Computed values

Within r2SCAN, calcium gallium aluminum oxide (Ca2GaAlO5) [Ima2] is found to have a highest polar longitudinal frequency of 763 cm-1.